With DFT-r2SCAN, we obtain for V at the [1-10] Σ19 (116) symmetric tilt grain boundary in bcc Mo (0.61 nm² per solute atom) (remark: not checked against measurements) an energy change on moving the solute from a substitutional site in bulk Mo to its most stable site on either fracture surface of -0.07 eV.